Simulation summary

We ran HSEsol on MgGeO2 [Cm] and found that its calculated minimum direct band gap is 2.722 eV.
When Ti2Si3C5 [R3m] is calculated with GGA-PBEsol, the calculated minimum direct band gap is 1.323 eV.